Calculated properties

At the r²SCAN+rVV10 on r²SCAN geometries level, (111) cleavage with Ir replacing Al atoms at the fracture plane in aluminum (Al) (Fm-3m) (Γ_Ir = 3.63 nm⁻² (1 per 4 primitive 2D cells), cell charge q = 0, cleaved between atomic planes spaced by 2.30 Å) (remark: the same calculation in r2SCAN missed its lab check) shows an E_seg per Ir atom (bulk → relaxed cleavage surface, negative values weaken cohesion) of 0.28 eV and a relaxed (W_sep − W_sep,pure)/W_sep,pure of 7.3 %.